At the r²SCAN+U level, brannerite-type ZnV2O6 in C2/m, No. 12 shows a modulus of rigidity of 38 GPa and an E of 95 GPa. At the r2SCAN level, wurtz-stannite Ag2HgGeS4 shows a bulk modulus of 58 GPa. At the HSE06 level, BaSn3S4 in Pm, No. 6 shows a calculated min. direct gap of 1.27 eV. At the Boltzmann equation in r²SCAN+rVV10 level, BiIn3Te2 in P-3m1, No. 164 (temperature: 300) shows a mode-averaged phonon linewidth normalized by frequency at room temperature in r2SCAN with van der Waals corrections of 3.5 %. According to HSE06, ordered HgGeAs0.5P1.5 in C2, No. 5 has a calculated min. direct gap of 0.50 eV, a mass density of 6.43 g/cc and an E_hull (compound itself excluded from the hull) of 10 meV/atom. At the r2SCAN level, Li3Sc2 in I4/mmm, No. 139 shows a mass density of 1.73 g/cc, an E_hull (compound itself excluded from the hull) of 211 meV/atom, a cohesive energy of 2.35 eV/atom and a N(EF) of 0.95 per eV per atom. According to r2SCAN, HfCoGa2 in I4mm has a mass density of 10.54 g/cc, an E_hull (compound itself excluded from the hull) of -27 meV/atom, a cohesive energy of 4.67 eV/atom and a N(EF) of 0.41 per eV per atom. According to r2SCAN, Sc5Te5Se in C2/m, No. 12 has a formation energy from the elements of -1.46 eV/atom. According to r2SCAN, Nd6Zn5 in I4/mmm, No. 139 has a formation energy from the elements of -0.31 eV/atom. At the r2SCAN level, Hf2NbIn in Fm-3m, No. 225 shows a modulus of rigidity of 47 GPa and an E of 126 GPa. At the r2SCAN level, the (21-30) surface of 4H-ZnS shows a surface energy of 0.56 J m-2. According to r2SCAN, Ca3Al2O6 in R3c, No. 161 has a formation energy from the elements of -3.25 eV/atom. Measurements on Ca3Al2O6 (Pa-3) find a formation enthalpy of -3561 kJ/mol (298 K). At the r2SCAN level, Mn3Ga2Al2 in C2/m, No. 12 shows a net magnetic moment μ of 0.00 μ_B/atom. According to r2SCAN, Ce2ThO6 in Immm, No. 71 has an aa component of the lattice thermal conductivity tensor at room temperature (BTE with r2SCAN force constants) of 9.70 W/m·K, a lattice thermal conductivity along the b axis at room temperature (BTE, r2SCAN) of 9.45 W/m·K, a phonon thermal conductivity along the c axis at room temperature from r2SCAN Boltzmann transport calculations of 8.53 W/m·K, a phonon MFP at 50% of cumulative κL at room temperature from the Boltzmann transport equation with r2SCAN of 14.7 nm, an average lattice thermal conductivity κL at room temperature without isotope scattering (Boltzmann transport equation, r2SCAN) of 9.23 W/m·K and a relative weight of four-phonon processes in the scattering of heat-conducting phonons at room temperature (r2SCAN Boltzmann transport) of 4.1 %. At the r2SCAN level, Pd5P2 in C2/c, No. 15 shows a modulus of rigidity of 32 GPa and an E of 90 GPa. At the r2SCAN level, Li4NCl in R-3m, No. 166 (remark: with a line 97% as strong at 271 cm⁻¹) shows a phonon frequency ω of the strongest Raman-active mode with ω > 50 cm⁻¹ of 575 1/cm.